spinel ZnAl2S4(111)/hexagonal MoTe2(0001) junction | r2SCAN+rVV10 | work per unit area to separate the interface into two free surfaces: 0.644 J m-2 | shortest interfacial contact distance: 2.87 Å | potential step due to the interface dipole: 0.831 eV
interface of KTaO3 with LaGa0.75Al0.25O3 on a (001) SrTiO3 substrate | a dielectric-dependent hybrid+SOC (remark: this method failed a lab check: barrier for electrons) | CBM of the second layer relative to the first layer: 2.32 eV
fcc Au(110)/half-Heusler NbFeSb(110) junction | r2SCAN+rVV10 (remark: this method failed a lab check: work of separation) | work per unit area to separate the interface into two free surfaces: 2.87 J m-2
Sc7SiS5 (Cmcm) | r2SCAN | relative mass increase Δm/m0 for the first Mg uptake step: 3.1 %
β′-TaRu(111)/pyroxene-type BiGaO3(001) stack | r2SCAN+rVV10 with HSE06 band edges (remark: this method failed a lab check: a barrier's change between two metals on one substrate) | n-type SBH: 0.804 eV | p-type SBH: 2.14 eV
cubic LaSe(100)/fcc Ag(100) junction | r2SCAN+rVV10 | work per unit area to separate the interface into two free surfaces: 1.28 J m-2 | shortest interfacial contact distance: 2.76 Å | ΔΦ (film relative to the substrate): -1.98 eV
tetragonal Ta4N5(100)/cubic CoSi(100) junction, fit 2 | r2SCAN+rVV10 | work per unit area to separate the interface into two free surfaces: 2.52 J m-2 | shortest interfacial contact distance: 1.92 Å | ΔΦ (film relative to the substrate): -1.28 eV
Pm-3m Ba3SnO(100) on P42/mnm GeO2(100) | r2SCAN+rVV10 with HSE06 band edges (remark: this method failed a lab check: a barrier's change between two metals on one substrate) | n-type SBH: -0.536 eV | p-type SBH: 4.29 eV
antifluorite Na2O(110)/cubic Ge(110) junction, fit 2 | r2SCAN+rVV10 | work per unit area to separate the interface into two free surfaces: 1.44 J m-2 | shortest interfacial contact distance: 1.93 Å | potential step due to the interface dipole: -3.48 eV
Rh2B (Pnma) | r2SCAN | net magnetization: 0.00 μ_B/atom
cubic NaCl(100)/zinc-blende ZnTe(100) interface | r2SCAN+rVV10 with HSE06 band edges | VBM of the film relative to the substrate: -3.78 eV | CBM of the film relative to the substrate: 0.867 eV
hexagonal Ru(10-11)/cubic C(100) stack | r2SCAN+rVV10 with HSE06 band edges (remark: this method failed a lab check: a barrier's change between two metals on one substrate) | n-type SBH: 4.37 eV | p-type SBH: 0.935 eV